gaseous SiEt, name: ethylsilicon; PBE0-D3(BJ)//ωB97X-D3(BJ) (remark: this method's mean absolute error is over its lab check's limit); adiabatic electron affinity 0.96 eV
gaseous Hf(NMe2)(OEt), name: (dimethylamido)(ethoxo)hafnium; ωB97M-V//ωB97X-D3(BJ) (remark: not checked against measurements; more diffuse functions might bind the anion more); adiabatic electron affinity 0.01 eV; anion vertical electron detachment energy (VEDE) 0.15 eV
gaseous C2F5CN, name: pentafluoropropionitrile; PBE0-D3(BJ)//ωB97X-D3(BJ) (remark: not checked against measurements); adiabatic electron affinity EA_ad (pronounced bond stretching in the anion) 0.55 eV; VDE (pronounced bond lengthening in the anion) 3.14 eV
gaseous AuF2, name: gold difluoride; ωB97M-V//ωB97X-D3(BJ) (remark: not checked against measurements; includes a large, rough spin-orbit shift); adiabatic electron affinity 4.23 eV
gaseous Ru(acac)(CO), name: (acetylacetonato)(carbonyl)ruthenium; B2GP-PLYP-D3(BJ)//ωB97X-D3(BJ) (remark: not checked against measurements; a ground state's spin is unsure); adiabatic electron affinity 1.43 eV
gaseous AlCl3(NHMe2), name: trichloro(dimethylamine)aluminium; ωB97M-V//ωB97X-D3(BJ) (remark: not checked against measurements; the ion is at best metastable; a dipole-bound anion wouldn't show in this basis); adiabatic electron affinity -0.37 eV
gaseous AlMe2(vinyl), name: dimethyl(vinyl)aluminium; ωB97M-V//ωB97X-D3(BJ) (remark: not checked against measurements; the ion is at best metastable); adiabatic electron affinity -0.09 eV; anion vertical electron detachment energy (VEDE) 0.60 eV
gaseous CdO, name: cadmium monoxide; B2GP-PLYP-D3(BJ)//ωB97X-D3(BJ) (remark: not checked against measurements; the neutral has a lower form); adiabatic electron affinity 2.04 eV